DFT results

Q: What does transition-state theory on rev-vdW-DF2//r2SCAN+rVV10 give for the reaction Mo(CO)6 → Mo(CO)5* + CO on dried non-crystalline SiO2 featuring exposed, strained Si sites and free OH groups at an areal density of 1.4 nm⁻² (surface cell area 1.45 nm², p = 10 Pa) (remark: not checked against measurements; one patch of a glass that a learned potential made; the slab has a lower form)?
A: The Arrhenius desorption energy E_des of the gaseous product, T = 250 °C is 0.22 eV and the log10 of the first-order rate constant for desorption of the gaseous product in s⁻¹ at 250 °C is 12.9.